Calculated properties

1. low-density amorphous InGaZnO₄ (4.75 g/cm³), Zn atom (bonded to 4 O; 3.61 Å from the defect) at an O vacancy holding one H (charge -1; as H on metal; the missing O was bonded to 2 In and 1 Ga; nearest metals Ga at 1.7 Å, In at 1.9 Å, Ga at 3.3 Å, Zn at 3.6 Å and In at 3.7 Å): r²SCAN (remark: such values missed their lab check; a learned potential made the glass; it may ionize in a larger cell; metals trap two of the electrons, and in HSE06 such forms are almost never as stable as charge +1) C_Q(⁶⁷Zn) 29.0 MHz, ηQ 0.55